Computed values

* AlSb [F-43m], Fe on Al's site, neutral, 5 unpaired electrons: r2SCAN diagonal element of the isotropic on-site force-constant matrix of Fe 7.2 eV/Å²